{"compound": "HfSn4SSe9", "system": "Al-for-Sn substitution (site 2 of 4) in a sheet, 12.5% Al", "method": "MGGAC", "remark": "doubtful", "net spin moment of the cell [μB]": 0.333, "largest spin moment on one atom [μB]": 0.060}
{"compound": "Au4Cu", "space_group": "No. 87", "method": "PET-OMat-S (machine-learned potential)", "lowest optical phonon at the zone centre (negative if imaginary) [cm⁻¹]": 50.20}
{"compound": "Cr2MoVN4", "space_group": "P-6m2", "system": "(11-20) surface, 6.9 Å film", "method": "PBEsol", "remark": "doubtful", "density of states within about 0.2 eV of the Fermi level [states/eV per atom]": 0.617, "spin polarisation near the Fermi level [%]": 7.85, "largest spin moment on one atom [μB]": 1.329}
{"compound": "Ga7AlSiAs7", "space_group": "No. 1", "system": "close pair", "method": "LDA", "remark": "doubtful: it includes the strain energy of another functional's geometry", "interaction energy of the pair (negative for attraction) [eV]": 0.014}
{"compound": "RbK2Bi", "space_group": "P-6m2", "system": "(11-20) surface, 12.4 Å film", "method": "HSE06", "ionization energy [eV]": 2.6}
{"compound": "SnZnO2", "space_group": "No. 6", "system": "(010) facet, 15.3 Å film", "method": "r2SCAN+rVV10", "ionization energy [eV]": 4.5}
{"compound": "BaCaZnBi2", "space_group": "No. 36", "system": "(100) facet, 9.5 Å film", "method": "HSE06", "mean distance to the nearest neighbour [Å]": 2.976, "distance between the film's outermost nuclei [Å]": 7.554, "shortest distance between two atoms [Å]": 2.716}
{"compound": "Rh4Cu", "space_group": "No. 166", "system": "(10-11) facet, 9.2 Å film", "method": "HSE12s", "theoretical band gap [eV]": 0.0}
{"compound": "chalcopyrite AgGaS2", "space_group": "No. 122", "system": "Ta-for-Ga substitution, 1 in 10", "method": "r2SCAN", "lattice constant a [Å]": 5.740, "lattice constant c [Å]": 10.56, "mean distance from the doped site to its 4 nearest neighbours [Å]": 2.332, "change in volume per atom [%]": 1.091}
{"compound": "Ti2Au2C", "space_group": "R-3m", "method": "PBEsol", "volume [Å³/atom]": 14}
{"compound": "Sc4CoCu3", "space_group": "No. 123", "system": "(110) facet, 8.9 Å film", "method": "PBEsol", "largest spin moment on one atom [μB]": 0.000}
{"compound": "LaRhPtAl2", "space_group": "No. 129", "system": "(100) facet, 6.5 Å film", "method": "PBEsol", "theoretical band gap [eV]": 0.0}